Calculated properties

## non-crystalline In-Zn oxide of metal composition In:Zn = 1:5, Zn atom (bonded to 5 O at 2.00 to 2.19 Å), defect-free, quenched sample 2
LAK on r2SCAN geometries results
remark: such values missed their lab check; a learned potential made the glass
C_Q(⁶⁷Zn): -9.4 MHz

## low-density a-InGaZnO₄ (ρ = 5.53 g/cm³), Zn atom (bonded to 4 O; 2.14 Å from the defect) at an O vacancy (charge +2; the missing O was bonded to 2 Ga and 2 Zn; nearest metals Zn at 2.1 Å, Ga at 2.3 Å, Ga at 2.4 Å, Zn at 2.4 Å and Ga at 2.9 Å)
r2SCAN meta-GGA results
remark: such values missed their lab check; a learned potential made the glass
C_Q(⁶⁷Zn): -17.3 MHz
asymmetry η_Q of the quadrupole coupling tensor: 0.68

## amorphous oxide with a metal composition of In:Ga:Zn = 5:1:3, Zn atom (bonded to 4 O; 3.57 Å from the defect) at interstitial H (charge -1; as H on metal; nearest metals In at 1.8 Å, In at 2.3 Å, In at 2.4 Å, Zn at 2.7 Å and In at 3.4 Å)
LAK on r2SCAN geometries results
remark: such values missed their lab check; a learned potential made the glass; usually not the lowest form at this charge; includes a lasting rearrangement of the glass
C_Q(⁶⁷Zn): 20.2 MHz

## amorphous oxide with a metal composition of In:Ga:Zn = 1:3:6, Zn atom (bonded to 5 O; 3.74 Å from the defect) at an O vacancy holding two H (charge +2; as one H on metal and a hydroxyl; the missing O was bonded to 1 In, 1 Ga and 2 Zn; nearest metals Ga at 1.9 Å, Zn at 2.0 Å, Zn at 2.2 Å, In at 3.1 Å and Ga at 3.5 Å)
r2SCAN meta-GGA results
remark: such values missed their lab check; a learned potential made the glass
C_Q(⁶⁷Zn): 19.0 MHz
asymmetry η_Q of the quadrupole coupling tensor: 0.20

## amorphous oxide with a metal composition of In:Ga:Zn = 4:2:3, Zn atom (bonded to 5 O at 1.92 to 2.38 Å), defect-free, quenched sample 6
HSE06 on r2SCAN geometries results
remark: such values missed their lab check; a learned potential made the glass
C_Q(⁶⁷Zn): -14.0 MHz

## amorphous In-Ga-Zn oxide (In:Ga:Zn = 1:1:2), Zn atom (bonded to 4 O at 1.93 to 2.09 Å) (the lower in coupling of 2 such), defect-free, quenched sample 6
r2SCAN meta-GGA results
remark: such values missed their lab check; a learned potential made the glass
C_Q(⁶⁷Zn): 18.3 MHz
asymmetry η_Q of the quadrupole coupling tensor: 0.37

## amorphous In-Ga-Zn oxide (In:Ga:Zn = 2:1:1), Zn atom (bonded to 4 O at 1.95 to 2.06 Å), defect-free, quenched sample 3
r2SCAN meta-GGA results
remark: such values missed their lab check; a learned potential made the glass
C_Q(⁶⁷Zn): -19.6 MHz
asymmetry η_Q of the quadrupole coupling tensor: 0.86

## amorphous oxide with a metal composition of In:Ga:Zn = 2:2:1, Zn atom (bonded to 4 O at 1.91 to 2.03 Å), defect-free, quenched sample 4
r2SCAN meta-GGA results
remark: such values missed their lab check; a learned potential made the glass
C_Q(⁶⁷Zn): -20.5 MHz
asymmetry η_Q of the quadrupole coupling tensor: 0.44

## non-crystalline Ga-Zn oxide of metal composition Ga:Zn = 1:5, Zn atom (bonded to 4 O; 2.54 Å from the defect) at interstitial H (charge -1; as a hydroxyl; nearest metals Zn at 2.2 Å, Ga at 2.3 Å, Zn at 2.5 Å, Zn at 2.6 Å and Zn at 2.7 Å)
r2SCAN meta-GGA results
remark: such values missed their lab check; a learned potential made the glass; metals trap two of the electrons, and in HSE06 such forms are almost never as stable as charge +1; includes a lasting rearrangement of the glass
C_Q(⁶⁷Zn): -29.4 MHz
asymmetry η_Q of the quadrupole coupling tensor: 0.77

## amorphous oxide with a metal composition of In:Ga:Zn = 3:1:2, Zn atom (bonded to 5 O at 1.90 to 2.43 Å), defect-free, quenched sample 3
LAK on r2SCAN geometries results
remark: such values missed their lab check; a learned potential made the glass
C_Q(⁶⁷Zn): -18.0 MHz

## non-crystalline Ga-Zn oxide of metal composition Ga:Zn = 1:2, Zn atom (bonded to 4 O at 1.94 to 2.04 Å), defect-free, quenched sample 1
r2SCAN with semicore states results
remark: such values missed their lab check; a learned potential made the glass
C_Q(⁶⁷Zn): 14.1 MHz

## non-crystalline In-Zn oxide of metal composition In:Zn = 1:1, Zn atom (bonded to 4 O; 3.73 Å from the defect) at an O vacancy holding one H (charge +1; as H on metal; the missing O was bonded to 2 In and 1 Zn; nearest metals Zn at 1.9 Å, In at 1.9 Å, In at 2.1 Å, Zn at 3.4 Å and Zn at 3.5 Å)
r2SCAN meta-GGA results
remark: such values missed their lab check; a learned potential made the glass
C_Q(⁶⁷Zn): -18.1 MHz
asymmetry η_Q of the quadrupole coupling tensor: 0.46

## amorphous In-Ga-Zn oxide (In:Ga:Zn = 1:1:4), Zn atom (bonded to 4 O at 1.92 to 2.14 Å), defect-free, quenched sample 3
r2SCAN with semicore states results
remark: such values missed their lab check; a learned potential made the glass
C_Q(⁶⁷Zn): -23.2 MHz

## amorphous oxide with a metal composition of In:Ga:Zn = 1:4:1, Zn atom (bonded to 4 O at 1.90 to 1.98 Å), defect-free, quenched sample 2
LAK on r2SCAN geometries results
remark: such values missed their lab check; a learned potential made the glass
C_Q(⁶⁷Zn): 14.7 MHz

## non-crystalline In-Zn oxide of metal composition In:Zn = 1:3, Zn atom (bonded to 4 O; 3.04 Å from the defect) at an O vacancy (charge 0; the missing O was bonded to 1 In and 3 Zn; nearest metals Zn at 1.7 Å, In at 1.9 Å, Zn at 1.9 Å, Zn at 2.2 Å and Zn at 3.0 Å)
LAK on r2SCAN geometries results
remark: such values missed their lab check; a learned potential made the glass; it may ionize in a larger cell; the sign means little, as η is near 1
C_Q(⁶⁷Zn): -18.0 MHz

## non-crystalline Ga-Zn oxide of metal composition Ga:Zn = 2:1, Zn atom (bonded to 4 O at 1.94 to 2.03 Å), defect-free, quenched sample 2
LAK on r2SCAN geometries results
remark: such values missed their lab check; a learned potential made the glass
C_Q(⁶⁷Zn): 28.8 MHz

## amorphous oxide with a metal composition of In:Ga:Zn = 3:1:1, Zn atom (bonded to 4 O at 1.88 to 2.07 Å), defect-free, quenched sample 2
LAK on r2SCAN geometries results
remark: such values missed their lab check; a learned potential made the glass
C_Q(⁶⁷Zn): 23.4 MHz

## amorphous In-Ga-Zn oxide (In:Ga:Zn = 5:1:6), Zn atom (bonded to 4 O; to 5 O without the defect; 2.36 Å from the defect) at an O vacancy holding one H (charge +1; as H on metal; the missing O was bonded to 1 In and 3 Zn; nearest metals Zn at 1.8 Å, In at 2.1 Å, Zn at 2.4 Å, Zn at 2.4 Å and In at 3.6 Å)
HSE06 on r2SCAN geometries results
remark: such values missed their lab check; a learned potential made the glass
C_Q(⁶⁷Zn): 27.2 MHz

## non-crystalline In-Zn oxide of metal composition In:Zn = 1:2, Zn atom (bonded to 5 O; 3.62 Å from the defect) at interstitial H (charge -1; as H on metal; nearest metals In at 1.9 Å, In at 1.9 Å, In at 3.1 Å, Zn at 3.1 Å and Zn at 3.2 Å)
LAK on r2SCAN geometries results
remark: such values missed their lab check; a learned potential made the glass; usually not the lowest form at this charge
C_Q(⁶⁷Zn): 12.6 MHz

## amorphous oxide with a metal composition of In:Ga:Zn = 2:1:2, Zn atom (bonded to 4 O; 2.41 Å from the defect) at an O vacancy holding one H (charge -1; as H on metal; the missing O was bonded to 2 In and 2 Zn; nearest metals Zn at 2.0 Å, In at 2.1 Å, In at 2.3 Å, Zn at 2.4 Å and Ga at 2.7 Å)
HSE06 on r2SCAN geometries results
remark: such values missed their lab check; a learned potential made the glass; it may ionize in a larger cell; metals trap two of the electrons, and in HSE06 such forms are almost never as stable as charge +1
C_Q(⁶⁷Zn): 21.2 MHz

## amorphous oxide with a metal composition of In:Ga:Zn = 10:1:1, Zn atom (bonded to 4 O; 2.62 Å from the defect) at interstitial H (charge -1; as a hydroxyl; nearest metals Ga at 2.4 Å, In at 2.4 Å, Zn at 2.6 Å, In at 2.8 Å and In at 3.1 Å)
HSE06 on r2SCAN geometries results
remark: such values missed their lab check; a learned potential made the glass; metals trap two of the electrons, and in HSE06 such forms are almost never as stable as charge +1; includes a lasting rearrangement of the glass
C_Q(⁶⁷Zn): 10.7 MHz

## amorphous oxide with a metal composition of In:Ga:Zn = 1:3:2, Zn atom (bonded to 4 O at 1.95 to 2.02 Å), defect-free, quenched sample 1
HSE06 on r2SCAN geometries results
remark: such values missed their lab check; a learned potential made the glass
C_Q(⁶⁷Zn): 23.9 MHz

## amorphous In-Ga-Zn oxide (In:Ga:Zn = 2:1:3), Zn atom (bonded to 4 O at 1.90 to 2.17 Å), defect-free, quenched sample 1
HSE06 on r2SCAN geometries results
remark: such values missed their lab check; a learned potential made the glass
C_Q(⁶⁷Zn): 29.2 MHz

## amorphous oxide with a metal composition of In:Ga:Zn = 4:1:1, Zn atom (bonded to 4 O; 2.18 Å from the defect) at interstitial H (charge +1; as a hydroxyl; nearest metals Zn at 2.2 Å, Zn at 2.3 Å, In at 2.7 Å, In at 2.7 Å and In at 2.8 Å)
HSE06 on r2SCAN geometries results
remark: such values missed their lab check; a learned potential made the glass; includes a lasting rearrangement of the glass
C_Q(⁶⁷Zn): 18.6 MHz